{"formula": "zinc-blende gallium antimonide", "case": "Ba-on-Ga substitution", "xc": "r2SCAN+rVV10", "distance from the Ba atom to its nearest neighbour, Sb (charge +1) [Å]": 3.19, "displacement of the Ba atom from the lattice site (charge +1) [Å]": 1.45, "distance from the Ba atom to its nearest neighbour, Sb (charge 0) [Å]": 3.21, "displacement of the Ba atom from the lattice site (charge 0) [Å]": 1.45, "distance from the Ba atom to its nearest neighbour, Sb (charge -1) [Å]": 3.13, "displacement of the Ba atom from the lattice site (charge -1) [Å]": 1.37}